Calculated properties

Formula & Symmetry & Functional & Remark & DOS within ~0.2 eV of EF [states/eV per atom] & Average Fermi velocity [10⁵ m/s] & Spin polarization near the Fermi level [%] & Maximum atom-resolved spin moment [Bohr magnetons] \\
\hline
MnFePtPd & Pmmm & LDA & not the ground state & 1.290 & 2.858 & 20.73 & 2.671 \\